{"formula": "the gas-phase ligand exchange Zr(N(CH3)2)4 + AlCl3 → Zr(N(CH3)2)3Cl + Al(N(CH3)2)Cl2", "xc": "ωB97X-D3(BJ)", "Zr-N distance (reacting bond in the first reactant) [Å]": 2.05, "Zr-N Mayer bond order (reacting bond in the first reactant)": 0.90, "Hirshfeld charge on the Zr in the first reactant [e]": 0.67, "Al-Cl distance (reacting bond in the second reactant) [Å]": 2.07, "Al-Cl Mayer bond order (reacting bond in the second reactant)": 1.27, "Hirshfeld charge on the Al in the second reactant [e]": 0.54}